First-principles data

Compound  Symmetry  Case  Method  Workfunction [eV]
Ti$_{5}$Ru$_{3}$  -  (110)-oriented film, about 9 Å thick  HISS  4.50
Co3Ni3Cu  P63/m  (10-10) surface, 11.3 Å film  DFT (LDA)  4.49
Mg$_{2}$ZnSi  Amm2, no. 38  (010)-oriented surface, 7.8 Å film  DFT-HSE06  4.12
Sn5Se5S  C2/m  (100) surface, 12.2 Å film  DFT-HSE06  5.30
UMoC$_{2}$  Pnma, no. 62  (001)-oriented surface, 11.0 Å film  LDA+SOC  5.02
IrIn2  I4/mcm  (101) surface, 8.5 Å film  HSE03+SOC  4.48
Mg$_{2}$Ru$_{2}$P  P4/mbm, no. 127  (100)-oriented surface, 12.0 Å film  DFT-PBEsol  3.63
Mg$_{4}$YPt$_{2}$  P4$_{2}$/mnm, no. 136  (001)-oriented surface, 8.9 Å film  vdW-DF  3.29
Hf$_{2}$Co$_{3}$Si$_{4}$  P2$_{1}$/c, no. 14  (001)-oriented surface, 4.8 Å film  DFT-PBEsol  4.63
La$_{3}$Pt$_{2}$NiZnSn$_{2}$  Amm2, no. 38  (110)-oriented surface, 7.8 Å film  DFT-PBEsol  2.90
TiAuAl  F$\bar{4}$3m, no. 216  (110)-oriented surface, 8.5 Å film  DFT-PBEsol  4.12
Ca$_{3}$Mg$_{2}$In$_{2}$  Immm, no. 71  (010)-oriented surface, 10.0 Å film  BLYP  2.36